Computed values

Calculations on Sn2S [Cmcm, orthorhombic] with optB86b-vdW yield a formation energy per atom of -0.10 eV/atom. Calculations on Ga2Ta [Pnma, orthorhombic] with r2SCAN meta-GGA yield a formation energy per atom of -0.24 eV/atom. With r2SCAN meta-GGA, we obtain for Sn5Au3Na2 [Cmc2_1, orthorhombic] a formation energy per atom of -0.25 eV/atom. With HSE06+D3, we obtain for chalcopyrite GaAs0.5P0.5 a formation energy per atom of -0.46 eV/atom. In the lab, SnCdP2 (I-42d) shows a formation enthalpy of -89.8 kJ/mol. With r2SCAN+rVV10, we obtain for chalcopyrite SnCdP2 a formation energy per atom of -0.16 eV/atom. With HSE06 hybrid DFT, we obtain for stannite Cu2CdGeSe4 [I-42m] a formation energy per atom of -0.47 eV/atom. Calculations on Nb2TiO6 [P321, trigonal] with r2SCAN meta-GGA yield a formation energy per atom of -2.92 eV/atom. With r2SCAN meta-GGA, we obtain for CoNiAs2S2 [P2_1, monoclinic] a formation energy per atom of -0.42 eV/atom. Calculations on AgZn2InPo4 [I-42m] with HSE06 hybrid DFT yield a formation energy per atom of -0.32 eV/atom. With r2SCAN meta-GGA, we obtain for Al6Ag5 [C2/m, monoclinic] a formation energy per atom of 0.01 eV/atom. Calculations on ZnCuBa2 [P6_3/mmc, hexagonal] with rev-vdW-DF2 yield a formation energy per atom of -0.16 eV/atom. With r2SCAN meta-GGA, we obtain for InRhCa4 [P2_1/m, monoclinic] (no spin) a formation energy per atom of -0.35 eV/atom. In experiments on La2O3 (P-3m1), the formation enthalpy is -1794.1 kJ/mol (298 K). Calculations on hexagonal La2O3 [P-3m1, trigonal] with HSE06 hybrid DFT yield a formation energy per atom of -3.51 eV/atom. With DFT (PBEsol), we obtain for Pd5MgTe [P4/mmm, tetragonal] a formation energy per atom of -0.46 eV/atom. Calculations on CdCN2 [R-3m, rhombohedral] with HSE06 hybrid DFT yield a formation energy per atom of 0.09 eV/atom. With r2SCAN meta-GGA, we obtain for CsMo6Se7 [R-3] a formation energy per atom of -0.75 eV/atom. With r2SCAN meta-GGA, we obtain for Zr3GeO [Cmcm] a formation energy per atom of -1.62 eV/atom. Calculations on PtCa2O4 [Cmmm, orthorhombic] with HSE06 hybrid DFT yield a formation energy per atom of -2.05 eV/atom. Calculations on Gd3ScO6 [Ia-3] with r2SCAN meta-GGA yield a formation energy per atom of -3.72 eV/atom. With DFT-LDA, we obtain for La2N [R-3m, rhombohedral] a formation energy per atom of -1.04 eV/atom. With r2SCAN meta-GGA, we obtain for ordered Zr0.5Ti0.5Si [Pmn2_1, orthorhombic] a formation energy per atom of -0.87 eV/atom. With r2SCAN+U, we obtain for double perovskite TiZnGd2O6 a formation energy per atom of -3.29 eV/atom. With HSE06 hybrid DFT, we obtain for Ba4SiP4 [P-43n, cubic] a formation energy per atom of -1.13 eV/atom. Calculations on Sn4TiZr3O12 [Pm, monoclinic] with HSE06 hybrid DFT yield a formation energy per atom of -2.46 eV/atom. With r2SCAN+U, we obtain for VAgCaO4 [Pnma, orthorhombic] a formation energy per atom of -2.35 eV/atom. Calculations on ordered Sr0.25Ca0.75O [Cmmm, orthorhombic] with HSE06 hybrid DFT yield a formation energy per atom of -2.91 eV/atom. With r2SCAN meta-GGA, we obtain for Bi2Ti3 [R-3m, rhombohedral] a formation energy per atom of -0.23 eV/atom. With r2SCAN meta-GGA, we obtain for NbMgCsO4 [F-43m, cubic] a formation energy per atom of -2.75 eV/atom. Calculations on Al3Y5 [P6_3/mcm, hexagonal] with r2SCAN meta-GGA yield a formation energy per atom of -0.33 eV/atom. With DFT (PBEsol), we obtain for Ga3Sc10Sb3 [P-62m, hexagonal] a formation energy per atom of -0.77 eV/atom. Experimentally, GaN (P63mc) has a formation enthalpy of -37.7 kcal/mol (N2 equilibrium pressure). Calculations on zinc-blende GaN [F-43m] with r2SCAN meta-GGA yield a formation energy per atom of -0.65 eV/atom. Calculations on InGaN2 [P3m1] with HSE06 hybrid DFT yield a formation energy per atom of -0.16 eV/atom.